Simulation summary

## HfZrN [Cmmm], ε_biax = -1.6% in the (100) plane
GGA-PBE results
remark: doubtful: it includes the strain energy of another functional's geometry
elastic strain energy: 22.00 meV atom⁻¹

## 6H-SiC [P6_3mc], +2.4% (11-20) biaxial strain, out-of-plane dimension fixed
Tersoff (force field) results
elastic strain energy: 20.40 meV atom⁻¹
average in-plane normal stress (+ tensile, − compressive): 12.51 GPa

## Pb2SSe [R-3m], ε_biax = +1.5% in the (0001) plane
r²SCAN results
elastic strain energy: 2.941 meV atom⁻¹
average in-plane normal stress (+ tensile, − compressive): 1.148 GPa

## perovskite-type LaRh3B, +2.25% axial strain in the [001] direction
MACE-MPA-0 (machine-learned potential) results
elastic strain energy: 4.466 meV atom⁻¹
uniaxial stress (+ tensile, − compressive): 4.001 GPa